DFT results

Within r2SCAN+rVV10, one He atom in non-crystalline TiO₂ (at one cell's lowest site, centred 2.35 Å from the nearest atom of the undisturbed glass, closest contact He to O 2.41 Å) (remark: not checked against measurements; a learned potential made the glass) is found to have a solution energy (relative to the free gas, negative if bound) of 0.13 eV and a ΔZPE of dissolution of 0.05 eV. Within transition-state theory on RPBE with PBEsol's prefactor, one Rh adatom on Rh(111) with substitutional Bi at x = 0.25 in the first atomic layer (remark: not checked against measurements; the added element's arrangement is assumed) is found to have an adatom hop rate per path along the easy diffusion direction at 25 °C of 1000 s⁻¹, an adatom hop rate per path along the easy diffusion direction at 100 °C of 64000 s⁻¹, an adatom hop rate per path along the easy diffusion direction at 250 °C of 7.1e+06 s⁻¹ and an adatom hop rate per path along the easy diffusion direction at 400 °C of 9.7e+07 s⁻¹. Within r²SCAN, an O atom (bonded to 4 In; 2.68 Å from the defect) at an O vacancy holding one H (charge +1; as H on metal; the missing O was bonded to 4 In; nearest metals In at 1.9 Å, In at 2.2 Å, In at 2.3 Å, In at 2.5 Å and In at 3.7 Å) in amorphous In₂O₃ (a-In₂O₃) (remark: not checked against measurements; a learned potential made the glass; without the cell's charged background, about 0.2 eV higher per unit of positive charge; with the core hole its sign may differ) is found to have an initial-state O 1s core-level binding energy shift relative to the O average in the defect-free film of 0.08 eV and an initial-state oxygen 1s core-electron binding energy minus that of the same atom without the defect of 0.26 eV. Within r2SCAN+rVV10, a surface Si atom (bonded to 4 O, and to O of the adsorbate; 1.4 Å below the adsorbate-free surface's top heavy atom) beside intact adsorbed Ti(OMe)4 on amorphous SiO₂ with 4.1 OH groups/nm² (coverage 0.69 per nm²) (remark: one small patch, and a learned potential made the glass; the surface is metastable, as it has a lower form) is found to have a smallest bond length d(Si–O) of 1.65 Å, a max. Si-O bond distance of 1.93 Å and a distance from surface Si to the bonded O atom of the adsorbate of 1.71 Å. the gas-phase dissociation InMe2(NMe2) → InMe2 + NMe2 was studied in PBE0-D3(BJ)//ωB97X-D3(BJ) (remark: not checked against measurements), where its dissociation energy at 0 K equals 2.54 eV. Within HSE06, a Zn atom (bonded to 4 O at 1.94 to 2.05 Å; 0.1 Å into the amorphous InGaZnO4 from the interface) in a stack of all-amorphous SiO₂-on-InGaZnO₄ stack (remark: one small model of the interface) is found to have a ground-state intrinsic atomic orbital (IAO) charge on the zinc atom of 1.53 e. the reaction C2H6* → 2 CH3* on Si-terminated NbSi2(10-12) was studied in harmonic transition-state theory on RPBE//rev-vdW-DF2, where its log10 of the backward rate constant in site⁻¹ s⁻¹ at 300 °C and unit coverages equals -9.3 and its common logarithm of the reaction probability per molecule striking the surface from the gas at 300 °C equals -23.7. The reaction Si-C + HF → Si-F + H-C of one molecule with one Si-C bond in amorphous SiOCN with 11% H (modelled as Si40O40N18C10H14) (at one 1.84 Å bond picked as typical, with the attacked Si bonded to 1 O and 3 C, and the leaving C to 2 H and 2 Si at angles of 105°, 109° and 114° to the bond, in the product) was studied in r2SCAN+rVV10 (remark: the glass is a bond-switching model), where its distance between the attacked Si and the leaving C equals 3.29 Å, its interatomic distance from the attacked Si center to the F of the reacting molecule equals 1.61 Å, its F–H distance (F from the molecule, H the transferred atom) equals 2.29 Å and its distance between the leaving-group carbon and the transferring hydrogen equals 1.09 Å. Within r2SCAN+rVV10, CF4 adsorbed on bare C54-TiSi2(001) (coverage 0.64 per nm², intact) (remark: the thin slab distorts; the surface is metastable, as it has a lower form) is found to have a Q_Bader(adsorbate), net of -0.05 e and a work function change upon adsorption of -0.23 eV. the BBr₂/W(110) adsorption system was studied in rev-vdW-DF2 (remark: some starts fell apart, so it may be short-lived), where its minimum adsorbate–surface Br–W distance equals 2.78 Å, its minimum adsorbate–surface B–W distance equals 2.23 Å and its r_max(Br–B), adsorbate-internal bonds equals 2.09 Å. A vacancy of N next to a vacancy of Si in β-Si3N4 (P63/m) (charge 0, spin 1/2, on the N site with 3 Si at a mean 1.73 Å, about Cs symmetry, nucleus: N with 2 Si at 1.62 to 1.63 Å, 3.06 Å from the atom with the most spin, mean of 2 alike) was studied in HSE06, where its integrated p spin density inside the atomic PAW sphere equals 0.038 electrons. the reaction CH2N(CH2)NH2* → CH2NCH2* + NH2* on Cu(111) was studied in optB88-vdW//rev-vdW-DF2 (remark: not checked against measurements), where its ΔE_rxn (species adsorbed separately) equals -0.80 eV. the conversion of NH₂OH and Ge(OH)₂(GeH₃)₂ to Ge(OH)₂(GeH₃)(ONH₂) and GeH₄ in an aqueous medium (undissociated molecules at 1 mol/L in pure water, no explicit solvent) was studied in ωB97M-V/SMD//B3LYP-D4 (remark: checked against only a few measurements), where its Gibbs free energy change for the reaction at 25 °C equals -17.1 kJ/mol and its electronic reaction energy equals -9.5 kJ/mol. Within LAK on r2SCAN geometries, a Ga atom (bonded to 4 O; to 5 O without the defect; 3.95 Å from the defect) at an O vacancy (charge +2; the missing O was bonded to 1 In, 1 Ga and 1 Zn; nearest metals In at 2.2 Å, Ga at 2.4 Å, Zn at 2.7 Å, Zn at 2.8 Å and In at 3.2 Å) in amorphous InGaZnO₄ (a-InGaZnO₄) (remark: such values missed their lab check; a learned potential made the glass) is found to have a ⁷¹Ga quadrupole coupling constant (C_Q) of -13.6 MHz. the reaction CH3C(O)O* → CH2C(O)O* + H* on Ni(111) was studied in harmonic transition-state theory on RPBE//rev-vdW-DF2, where its base-10 logarithm of the forward reaction rate constant in s⁻¹ at 200 °C equals -3.9, its base-10 logarithm of the forward reaction rate constant in s⁻¹ at 300 °C equals -1.1, its base-10 logarithm of the forward reaction rate constant in s⁻¹ at 400 °C equals 0.8 and its log10 of the backward rate constant in site⁻¹ s⁻¹ at 300 °C and unit coverages equals 9.3. the CH₃CH₂CH/Pt(111) adsorption system was studied in rev-vdW-DF2 (remark: this method missed its lab check), where its reaction energy of formation from gaseous CH₄ and gaseous H₂ equals 1.65 eV. ruthenium aluminide (Pm3̄m, #221) (in compression along [110], other stresses relaxed) was studied in RPBE (remark: past the first instability in r2SCAN), where its compressive true stress σ_true at 12% compressive strain equals 31.8 GPa, its compressive true stress σ_true at 14% compressive strain equals 32.8 GPa, its compressive true stress σ_true at 15% compressive strain equals 32.4 GPa and its compressive true stress σ_true at 16% compressive strain equals 29.1 GPa. Within r²SCAN, an intact O₂ molecule in the interstitial space of amorphous In–Ga–Zn oxide (In/Ga/Zn = 2/1/3) (at a site beside a void where it rests at charge 0 as a triplet O2 molecule, with O bonded to no metal, and O bonded to Zn at 2.19 Å) (remark: a learned potential made the glass; not checked against measurements, and a related check on crystals missed; one site in one model) is found to have a trap depth Ec − Et (0/2−) of 0.51 eV, a trap depth Ec − Et (0/1−) of 0.68 eV and a trap depth Ec − Et (1−/2−) of 0.34 eV. Within HSE06, a N-on-O substitution (N_O) in monoclinic gallium(III) oxide (on the O site with 4 Ga neighbours at a mean 2.01 Å, net spin 1 μB at charge 0 and 0 μB at charge -1, in a metastable form at charge 0) (remark: the host also self-traps holes; such barriers missed their lab check, and real ones can be far lower) is found to have a Marcus barrier for valence-band hole capture by the -1 charge state of 0.02 eV. 1/3[1̄21̄0](101̄0) slip in gallium nitride (P6₃mc, #186) (between atomic planes 1.82 Å apart, under 2% tensile biaxial strain in the plane) was studied in r²SCAN (remark: not checked against measurements), where its unstable stacking fault energy γ_usf with relaxation only normal to the slip plane equals 2660 mJ/m², its normalised shear displacement at the peak of the γ-line, out-of-plane relaxation only equals 0.5 and its peak restoring shear stress from the GSFE curve, normal-only relaxation equals 27.17 GPa. C_Ta in TaSi₂(101̄2) (Si-terminated, site depth 4.2 Å) (C relaxes off the site) was studied in RPBE on rescaled rev-vdW-DF2 geometries (remark: the same calculation in rev-vdW-DF2 missed its lab check on pure metals; a host atom moved far off its site; metastable, as the impurity lies lower away from the site), where its energy cost of replacing one tantalum atom by carbon, relative to gaseous CH₄ less 2 H₂ and to solid tantalum equals 6.72 eV. Within ωB97M-V//PBE0-D3(BJ), the gas-phase reaction [Zn(CF3)2]2 → 2 Zn(CF3)2 (remark: not checked against measurements; the dimer is a loose pair) is found to have a ΔH_diss(298 K) of 48.3 kJ/mol, a free energy change ΔG for the reaction at 298 K, 1 bar of 3 kJ/mol, a free energy change ΔG for the reaction at 500 K, 1 bar of -32 kJ/mol and a free energy change ΔG for the reaction at 700 K, 1 bar of -67 kJ/mol. Within ωB97M-V//ωB97X-D3(BJ), the gas-phase dissociation HfEt(NMe2)⁺ (rearranged) → HfEt⁺ (rearranged) + NMe2 (remark: not checked against measurements; spin-contaminated) is found to have a dissociation energy at 0 K of 4.28 eV. Within DD-RSH-CAM, Mg in an interstitial position (Mgᵢ) in tetragonal germania (remark: a further charge may be stable; a lower state may be missing; this method missed its lab check) is found to have a maximum stable charge state of 2 e and a lowest stable net charge of 0.00 e.